DFT results

Calculations on a Be dopant on a Ga site adjacent to a Fe dopant on a Ga site in α-GaN (charge -1, spin 5/2, about C1 symmetry, nucleus: Ga with 4 N at 1.94 to 1.96 Å, 3.21 Å from the atom with the most spin, mean of 2 alike) with r²SCAN on HSE06 geometries yield a ⁶⁹Ga quadrupolar coupling constant C<sub>Q</sub> of 2.55 MHz and a N↑ − N↓ in the atom's Voronoi cell of 0.009 electrons.